Simulation summary

We ran r2SCAN+rVV10 on monoclinic NbTe2(20-1) on a trigonal SnS2(0001) substrate and found that its closest atomic contact across the interface is 3.71 Å and its dipole potential step across the interface is -0.22 eV.
When the Zn–BeTe(110) interface is calculated with r2SCAN with HSE06 band edges (remark: this method failed a lab check: a barrier's change between two contacts on one III–V crystal; this method failed a lab check: a barrier's change between two nitrides or other such compounds on Si or Ge), the Ec − EF at the interface is 1.59 eV and the EF − Ev at the interface is 0.81 eV.
We ran r2SCAN+rVV10 on orthorhombic PbO(100) on a cubic AlP(110) substrate and found that its interface separation energy is 0.29 J m⁻², its closest atomic contact across the interface is 3.44 Å and its dipole potential step across the interface is -0.29 eV.
When Cu(001)/LiTaO3(10−10) is calculated with r2SCAN+rVV10, the equilibrium interfacial distance d0 is 1.69 Å.
We ran r2SCAN+rVV10 on NiAl(110)/NbC(001) and found that its work of interfacial separation per unit area is 2.18 J m⁻², its W_adh (upper limit 2 × metal surface energy) is 2.18 J m⁻², its θc is 85 ° and its equilibrium interfacial distance d0 is 1.94 Å.
We ran DFT-r2SCAN on the amorphous Mg0.7Si0.3O1.3/Si interface (remark: a learned potential made the glass; this method failed its lab check) and found that its ρ (insulator) is 2.801 g cm⁻³ and its gate dielectric optical permittivity ε_opt is 2.596.
We ran r2SCAN+rVV10 on tetragonal Ba2ZnN2(001) on a tetragonal ThOTe(001) substrate and found that its interface separation energy is 0.71 J m⁻², its closest atomic contact across the interface is 3.72 Å and its dipole potential step across the interface is -2.98 eV.
We ran r2SCAN+rVV10 with HSE06 band edges on a cubic PbS(100)/tetragonal BaZrN2(001) heterostructure and found that its valence-band offset (PbS minus BaZrN2) is 0.97 eV.
When hexagonal PbI2(0001) [4H polytype] on a tetragonal MnO2(101) substrate is calculated with r2SCAN+rVV10, the interface separation energy is 0.24 J m⁻², the closest atomic contact across the interface is 3.32 Å and the dipole potential step across the interface is -0.28 eV.
We ran DFT-r2SCAN on the YH2–Si(001) interface and found that its interfacial energy is 0.09 J m⁻².
We ran r2SCAN+rVV10 with HSE06 band edges on a tetragonal InGaP2(001) [zincblende (100)]/tetragonal ZnSnAs2(100) heterostructure, coincidence cell 4 (remark: not checked against measurements) and found that its valence-band offset (InGaP2 minus ZnSnAs2) is -0.50 eV and its conduction-band offset (InGaP2 minus ZnSnAs2) is 0.64 eV.
We ran HSE06 + SOC on the junction between AlP0.25Sb0.75 and InP0.9375Sb0.0625 (substrate: InP(110)) and found that its conduction-band offset (InP0.9375Sb0.0625 minus AlP0.25Sb0.75) is -0.430 eV, its valence-band offset (AlP0.25Sb0.75 minus InP0.9375Sb0.0625) is 0.444 eV, its theoretical band gap Eg of AlP0.25Sb0.75 is 1.117 eV and its theoretical band gap Eg of InP0.9375Sb0.0625 is 1.131 eV.
When Fm-3m RbI(110) on R-3m RbLaS2(10-14) is calculated with r2SCAN+rVV10, the interface separation energy is 0.28 J m⁻², the closest atomic contact across the interface is 3.29 Å and the dipole potential step across the interface is -0.02 eV.
When R-3m PdCoO2(0001) on P63/mmc BN(0001) is calculated with r2SCAN+rVV10 (remark: this method failed a lab check: work of separation), the interface separation energy is 1.22 J m⁻².
When P42/mnm MgF2(100) on monolayer MoS2 is calculated with r2SCAN+rVV10 (remark: this method missed its lab check), the film electronic permittivity (out-of-plane) is 1.96.
When cubic LiZn(111) on a hexagonal Si3N4(10-10) substrate is calculated with r2SCAN+rVV10, the closest atomic contact across the interface is 1.89 Å and the dipole potential step across the interface is -3.37 eV.
We ran r2SCAN+rVV10 with HSE06 band edges on the cubic MgPd(110)/SiC(110) (F-43m) contact (remark: this method failed a lab check: a barrier's change between two metals on one substrate) and found that its Ec − EF at the interface is 0.22 eV and its EF − Ev at the interface is 2.01 eV.
When Fd-3m Ca2Ta2O7(100) on I-4 Cu2ZnSnS4(001) is calculated with r2SCAN+rVV10 with HSE06 band edges, the valence-band offset (Ca2Ta2O7 minus Cu2ZnSnS4) is -1.33 eV and the conduction-band offset (Ca2Ta2O7 minus Cu2ZnSnS4) is 1.06 eV.
When the Ta5B6–AlN(10-10) interface is calculated with r2SCAN with HSE06 band edges (remark: this method failed its lab check), the Ec − EF at the interface is 2.56 eV and the EF − Ev at the interface is 3.05 eV.
When TiN on AlGaSb2(110) is calculated with r2SCAN with HSE06 band edges (remark: this method failed a lab check: a barrier's change between two contacts on one III–V crystal; this method failed a lab check: a barrier's change between two nitrides or other such compounds on Si or Ge), the Ec − EF at the interface is 0.58 eV and the EF − Ev at the interface is 0.27 eV.
When the cubic RhSi(100)/orthorhombic Ag2BaSnSe4(001) contact is calculated with r2SCAN+rVV10 with HSE06 band edges (remark: this method failed a lab check: a barrier's change between two metals on one substrate), the Ec − EF at the interface is 0.78 eV and the EF − Ev at the interface is 0.09 eV.
When the Tl–ZnO(000-1) interface is calculated with DFT-r2SCAN, the interfacial energy is 0.92 J m⁻².
We ran a dielectric-dependent hybrid + SOC on the junction between Ba0.5Pb0.5SnO3 and SrHfO3 (substrate: KTaO3(001)) and found that its valence-band offset (Ba0.5Pb0.5SnO3 minus SrHfO3) is 0.627 eV, its theoretical band gap Eg of Ba0.5Pb0.5SnO3 is 3.159 eV and its theoretical band gap Eg of SrHfO3 is 6.313 eV.
When the hexagonal Ta2GaC(0001)/orthorhombic Sr2Ge(100) contact is calculated with r2SCAN+rVV10 with HSE06 band edges (remark: this method failed a lab check: a barrier's change between two metals on one substrate), the Ec − EF at the interface is -0.03 eV and the EF − Ev at the interface is 0.81 eV.